Calculated properties

PBEsol ΔSCF on r2SCAN+rVV10 geometries run on bare, unpassivated (001) surface of the C54 polymorph of TiSi2, Si atom (bonded to O and 3 C) of intact adsorbed SiMe3(OMe), surface concentration Γ = 0.64 nm⁻² (remark: its lab check passed, but had no case like this; the thin slab distorts; the surface is metastable, as it has a lower form; at best metastable, as a reacted form is lower; a bond of the surface opens; the hole is probably overscreened in this small cell) finished: Si 2p3/2 binding energy (referenced to the Fermi level, calibrated to one measured line) = 102.16 eV, binding energy offset of the silicon 2p3/2 photoemission peak from the substrate's own peak = 3.01 eV
PBEsol on HSE06 geometries run on monoclinic HfO2 (P21/c), Ta on Hf's site next to interstitial H, charge +1, spin 1/2, about C1 symmetry, nucleus: Ta with 7 O at 2.06 to 2.19 Å and 1 H at 2.35 Å, part of the defect and with the most spin (remark: transition-metal guests' couplings missed their lab check; this charge is never the stable one; the orbital term is left out, and may be large; the isotropic part lacks core polarization) finished: axial component b of the ¹⁸¹Ta hyperfine tensor (A∥ = A_iso + 2b) = -60.4 MHz
PBEsol on r2SCAN geometries run on Mo3Si (Pm-3n), Na migration by the vacancy mechanism, on Mo's site, paired with a vacancy of Mo (remark: not checked against measurements; activation energies built on it missed their lab check) finished: Em along [010] = 3.56 eV, upper bound on the 3D migration barrier = 3.80 eV, energy of the highest solute–vacancy exchange transition state above the lowest-energy solute–vacancy pair = 3.56 eV
r2SCAN+rVV10 run on hydroxylated bixbyite Y2O3(111), with 3.1 bridging OH per nm², C atom (in C6H18N3Ti; bonded to 3 H and N; one of 6 alike) of the adsorbed product of the step O-H* + Ti(NMe2)4 → O-Ti(NMe2)3* + HNMe2, coverage 0.52 per nm² (remark: the product may have lower forms) finished: length of the shortest carbon–hydrogen bond = 1.09 Å, largest bonded C–H distance = 1.10 Å, carbon–nitrogen bond length = 1.47 Å, height above the topmost non-hydrogen atom of the adsorbate-free surface = 1.6 Å
r2SCAN on HSE06 geometries run on beta-Si3N4 (#176), Si-site Re, charge +1, spin 1, about Cs symmetry, nucleus: Si with 4 N at 1.71 to 1.75 Å, 3.15 Å from the atom with the most spin finished: N↑ − N↓ in the atom's Voronoi cell = 0.010 electrons
harmonic transition-state theory on optB88-vdW//rev-vdW-DF2 run on formation of NO* and N* from N2O* on the Mo(110) slab with EtCp preadsorbed at a surface density of 2.3 nm⁻², cell cross-section 1.75 nm^2 (remark: the same calculation in rev-vdW-DF2 missed its lab check on clean surfaces' barriers; an adsorbed state may be short-lived; it may split as it lands) finished: log₁₀ of the forward rate constant kf (s⁻¹) at 200 °C = 7.6, log₁₀ of the forward rate constant kf (s⁻¹) at 300 °C = 8.6, log₁₀ of the forward rate constant kf (s⁻¹) at 400 °C = 9.3
LAK ΔSCF on r2SCAN geometries run on amorphous In-Zn oxide (In:Zn = 2:1), In atom (with a share of the trapped electrons; neighbours O at 2.06, 2.14 and 2.16 Å; nearest metal Zn at 2.99 Å; 1.23 Å from the defect) at an O vacancy (charge 0; the missing O was bonded to 3 In and 1 Zn; nearest metals In at 1.2 Å, In at 2.2 Å, In at 2.4 Å, Zn at 2.6 Å and In at 3.6 Å) (remark: not checked against measurements; a learned potential made the glass; it may ionize in a larger cell) finished: In 3d binding energy relative to the average for indium in the defect-free film = -0.57 eV
rev-vdW-DF2 run on surface reaction WOF4(ad) → WF4(ad) + O(ad) on the Si termination of tetragonal WSi2(112) in the presence of preadsorbed Si (14.5 atoms per nm²), cell cross-section 1.24 nm^2 (remark: this method missed its lab check on clean surfaces' barriers; the search may have missed a lower arrangement of the layer; only an estimate, as no saddle converged) finished: transition-state energy referenced to the vapour-phase reactant = -0.23 eV
LAK on r2SCAN geometries run on non-crystalline In–Ga–Zn oxide with [In]:[Ga]:[Zn] = 3:2:1, O atom (bonded to 1 In, 1 Ga and 1 Zn; 3.02 Å from the defect) at interstitial H (charge +1; as a hydroxyl; nearest metals Ga at 2.4 Å, Ga at 2.6 Å, Ga at 2.6 Å, In at 2.6 Å and In at 2.9 Å) (remark: such values missed their lab check; a learned potential made the glass) finished: ¹⁷O quadrupole coupling C_Q (eQV_zz/h) = 6.21 MHz
TASK run on near-interface Mg_Ga in an a-HfO2/a-InGa3Zn2O8 stack, d = 0.5 Å from interface 2 into a-InGa3Zn2O8, local coordination 4 × O (remark: one site in one model; a metastable level in HSE06; involves a charge at which the stack's own anions bond to each other; the same calculation in HSE06 missed its lab check) finished: (+1/0) charge transition level above the VBM of amorphous InGa3Zn2O8 = 0.63 eV
PW6B95-D3(BJ)//ωB97X-D3(BJ) run on vapor-phase conversion of AlH2Cl and BH3 into AlH3 and BH2Cl by exchange of ligands (remark: not checked against measurements) finished: molar reaction enthalpy ΔrH at T = 298 K = 61.7 kJ mol⁻¹
RPBE on r2SCAN geometries run on Nb atom dissolved interstitially in amorphous Ta75Si25, initially placed in the largest voids and relaxed, averaged over sites (remark: the same calculation in r2SCAN missed its lab check; a learned potential made the glass; some hops end in hardly any well; single hops understate the barrier to diffusion) finished: lowest barrier for a single hop = 1.69 eV, insertion energy at the transition state of the easiest hop, with respect to bulk Nb = 2.93 eV
DFT-r2SCAN run on amorphous indium-zinc oxide (1:5 In:Zn), O atom (neighbours Zn at 1.89 Å (which has 4 O), Zn at 1.95 Å (4 O), Zn at 1.97 Å (4 O), Zn at 2.07 Å (4 O); 3.86 Å from the defect) at an O vacancy (charge 0; the missing O was bonded to 2 In and 2 Zn; nearest metals In at 1.5 Å, Zn at 2.0 Å, In at 2.5 Å, Zn at 2.5 Å and Zn at 3.3 Å) (remark: not checked against measurements; a learned potential made the glass; includes a lasting rearrangement of the glass; with the core hole its sign may differ) finished: initial-state oxygen 1s core-electron binding energy minus its mean value in the film without defects = -0.15 eV, initial-state chemical shift of the O 1s XPS binding energy from the same atom's defect-free value = 0.67 eV
DFT-HSE06 run on Si_3≡Si• with added SH near the interface of HfO2 on Si(001), 0.7 Å deep in Si, interface 2, bottom Si(001)/HfO2 interface (remark: one site in one model; the site was built around H, so may be tight; a lower structure may be missing; the passivant also bonds to other atoms; a nearby site is lower; a lower state of another sort isn't counted; its depth differs with its charge; not checked against measurements) finished: passivation reaction energy (negative if exothermic) exchanging atoms with orthorhombic S8 and H2 molecules (Fermi level at mid-gap of Si) = -1.73 eV, passivation energy with H2S, releasing 1/2 H2 (negative if exothermic, Fermi level at Si midgap) = -1.31 eV
r2SCAN+rVV10//rev-vdW-DF2 run on RhCl(CO)2 adsorbed on Rh(211) with a precoverage of 7.5 NH nm⁻², cell cross-section 1.07 nm^2 (remark: the same calculation in rev-vdW-DF2 missed its lab check on clean surfaces; the layer rearranges into a higher form than its reference, and a lower one may exist; an adsorbed state may be short-lived; it may split as it lands; the slab's lower magnetic state isn't used) finished: adsorption energy difference from the bare surface (positive if weaker) = 1.31 eV
DFT-r2SCAN run on V_O+N near the a-Al2O3/ZnO(11-20) interface, 0.5 Å from interface 1 on the ZnO side (remark: one site in one model; shallow levels aren't counted; a charge that is stable in HSE06 wasn't tried in r2SCAN) finished: lowest-energy charge state with the Fermi level at the ZnO valence band edge = 0.00 e, most stable defect charge when the Fermi energy is at the bottom of the ZnO conduction band = -1 e
DFT-HSE06 run on tetragonal ordered Ga0.5Al0.5Sb (#115), Ga-site Ca, chemically ordered alloy finished: d_min(Ca–Sb), q = 0 = 2.96 Å, displacement of Ca from the lattice site in charge state 0 = 0.45 Å
r2SCAN+rVV10 run on a 2-atom Ru cluster on bare Ge(100), with buckled dimers (p(2×2)), lowest form found, including any reaction with the surface (remark: an atom lies within the surface; the lowest form lies wholly beneath the top layer; it reacts with the surface, and a lower structure may well be missing) finished: total Bader charge of the cluster = -0.70 e
r2SCAN-D4/SMD//B3LYP-D4 run on the aqueous cleavage of the Si-N bond of Si(OSi(OH)3)(OH)2-NHSiH3 (a cluster model of nitride with silica on it) by F⁻ with NH4⁺, 3 further explicit waters, etchant at 1 mol/L, its parts already together, associative path (remark: this method missed its lab check) finished: free energy of the pre-reaction complex with respect to the isolated reactants at 25 °C = -7.4 kJ mol⁻¹, first transition-state free energy referenced to the reactants at infinite separation (silicon–fluorine bond formation, 25 °C) = 34.4 kJ mol⁻¹, G(first intermediate, adduct) − G(separated reactants) at 25 °C = 7.2 kJ mol⁻¹, Gibbs free energy change from the isolated reactants to the second transition state (hydrogen transfer) at 25 °C = 25.5 kJ mol⁻¹, G(INT2, adduct) − G(separated reactants) at 25 °C = 2.7 kJ mol⁻¹, G_rel of the 3rd intermediate (adduct, T = 25 °C, zero at isolated reactants) = 13.7 kJ mol⁻¹
LDA on r2SCAN+rVV10 geometries run on a free-standing (001) film of 6 cation layers cut from brookite (Pbca) TiO2, indexed on a 9.2 × 5.4 × 5.1 Å cell, with 1 × (O replaced by 2 Cl) on each face per 50 Å² cell (remark: not checked against measurements; these methods wrongly put other TiO2 phases below rutile) finished: energy above bulk rutile (P42/mnm) plus free HCl and H2O at 0 K = 161.0 meV per cation, energy of the parent bulk crystal relative to bulk rutile (P42/mnm) = -31.7 meV per cation
r2SCAN-D4//ωB97X-D3(BJ) run on the gas-phase dissociative ionization e⁻ + Si(NMe2)3(OH) → Si(NMe2)2(OH) + NMe2⁺ (rearranged) + 2 e⁻ (remark: not checked against measurements) finished: reaction threshold energy from thermochemistry at 0 K = 9.86 eV
ωB97M-V/C-PCM//B3LYP-D4 run on aqueous cleavage of the Si-O bond of Si(OSi(OH)3)F2-OSi(OH)3 (a cluster model of SiO2) by HF2⁻, explicit solvation by 3 further H2O, 1 mol dm⁻³ etchant, by an associative mechanism (remark: this method missed its lab check; the change with temperature is unreliable) finished: log10 of the per-bond transition state theory rate in s⁻¹ at 80 °C in 1 M etchant = 7.5
DFT-HSE06 run on O vacancy with added 2 H near the interface of SiO2 on the polar faces of 4H-SiC, 3.1 Å into a-SiO2 from interface 1, SiO2/4H-SiC(0001) (Si face) (remark: one site in one model; its depth differs with its charge) finished: total spin magnetization in charge state 0 = 0.00 Bohr magnetons
DFT-r2SCAN run on α-GaN, complex formed by Ga-site Cd and Ga-site Si, charge 0, atom: Si with 4 N at 1.73 to 1.79 Å, part of the defect finished: net Bader charge on Si in the ground state = 3.04 e
B3LYP-D4/C-PCM with no outer waters run on aqueous [Ce(C8H4O4)(H2O)8]⁺, tricapped trigonal prismatic, doublet, ligand bound by 1 carboxyl O; ligand, in any protonation state: phthalate finished: harmonic wavenumber of the highest-frequency mode = 3840 1/cm
harmonic transition-state theory on rev-vdW-DF2 run on reaction MoH2Cp2* → MoHCp2* + H* on Si-terminated tetragonal MoSi2(112) precovered with 3.6 N(CH3)2 per nm², cell cross-section 1.65 nm^2 (remark: this method missed its lab check on clean surfaces' barriers; any barrier to entering the layer is left out; may be too fast, as any rise to the separated fragments isn't counted) finished: log₁₀ of the reaction probability per gas-surface collision at 300 °C, without blocking by the layer = -7.5
r2SCAN+rVV10 on rescaled PBEsol geometries run on cubic Al (#225), Ag solute atom at the (111) surface, (332) vicinal, no reconstruction, step B (close-packed, triangular microfacet), 13.1 Å terraces, 1 Ag/8.5 Å of step, vs. first-layer Ag_Al at mid-terrace (remark: not checked against measurements; sensitive to the k-mesh) finished: site energy for substitution of a step-edge Al atom = -0.25 eV, site energy for substitution of a top-layer Al atom at the foot of the step = 0.07 eV, site energy E_site as an adatom attached to the step edge (bulk reference for the extra host Al atom) = 0.04 eV, site energy of the solute adsorbed on the terrace, with a bulk reservoir for the extra aluminum atom = 0.82 eV
ωB97M-V/C-PCM//B3LYP-D4 run on the aqueous cleavage of the Ti-N bond of Ti(OH)3-NHTi(OH)3 (a cluster model of the oxidised surface of a nitride of Ti) by HO2⁻ (keeping its O-O bond), 3 further explicit waters, etchant at 1 mol/L, a path on which the metal first binds the new group (remark: this method missed its lab check; includes the metal's uptake of water; the metal may hold too few waters; forms with a further bridge, which can be much lower, were left out) finished: Gibbs free energy change at 25 °C on going from the separated reactants to transition state 4 (breaking of the Ti-N bond) = -111.7 kJ mol⁻¹, ΔGPC relative to isolated reactants (T = 25 °C) = -182.7 kJ mol⁻¹
LAK on r2SCAN geometries run on non-crystalline In–Ga–Zn oxide with [In]:[Ga]:[Zn] = 2:1:2, H atom (of a hydroxyl; nearest O at 0.975 and 2.15 Å; its O has Ga at 1.86 Å (which has 4 O), Zn at 2.00 Å (4 O)) at interstitial H (charge +1; as a hydroxyl; nearest metals Ga at 2.4 Å, Zn at 2.4 Å, Ga at 2.9 Å, Zn at 3.0 Å and In at 3.3 Å) (remark: such values missed their lab check, which had only other elements; a learned potential made the glass) finished: ²H quadrupolar coupling constant (C_Q) = 0.269 MHz, asymmetry ηQ of the quadrupole coupling tensor = 0.07
PBEsol (partly with r2SCAN force constants) + T-matrix and Boltzmann transport run on cubic ZnSe, Zn-site Ga, +1 charge state, 1 × 10²⁰ defects per cm³, excluding phonon scattering by free carriers (remark: the same calculation in r2SCAN missed its lab check on dopants that give free carriers) finished: lattice thermal conductivity κL at room temperature in the mass-only approximation for defect scattering = 18.1 W/mK
TASK on r2SCAN geometries run on In:CdSe in the wurtzite (P6₃mc) structure at [In] = 2.4×10²⁰ cm⁻³, i.e. 1.39% of the Cd sites, periodic impurity array (q = 0), undoped r2SCAN+rVV10 latt. params., w/o SOC (remark: not checked against measurements) finished: v_doped/v_undoped (band velocity at the Fermi surface, supercell folding corrected) = 0.89, spectral weight of the band crossing EF after unfolding = 75 %, fraction of the band's weight on indium at the Fermi surface = 12 %, projected weight of the undoped band on the atom to be replaced, at the Fermi surface = 0.7 %
optB88-vdW//rev-vdW-DF2 run on reaction SiH2Cl2* → SiH2Cl* + Cl* on Si-terminated PtSi(011) (axes b < a < c) precovered with 6.3 Cl per nm², cell cross-section 1.58 nm^2 (remark: the same calculation in rev-vdW-DF2 missed its lab check on clean surfaces' barriers; the barrier may be too high, as the path starts above the reactants' lowest state; the surface itself rearranges; the layer rearranges into a higher form than its reference, and a lower one may exist; it binds differently on the clean surface) finished: ETS(covered) − ETS(clean), both relative to the gas phase = 1.86 eV